Calculated properties

Formula	Space group	Functional	Remark	Formation energy [eV per atom]
rhombohedral K2AgYI6	#146	DFT (r2SCAN)	-	-1.52
rhombohedral BePb4S5	#166	MS1	doubtful: it includes the strain energy of another functional's geometry	-0.36
tetragonal Zn5SSe4	#82	PBEsol+D3(BJ)	doubtful: it includes the strain energy of another functional's geometry	-0.64
hexagonal AgCuNi2O4	#187	DFT (r2SCAN)	-	-0.87
triclinic LiAgIn2Se3Te	#1	vdW-DF-cx	-	-0.54
cubic MgCaScIn	#216	hybrid DFT (HSE06)	-	-0.28
tetragonal AgMgSn	#107	r2SCAN+SOC	-	-0.03
Pd3Nb2O8	P-1	BEEF-vdW	doubtful: it includes the strain energy of another functional's geometry	-1.51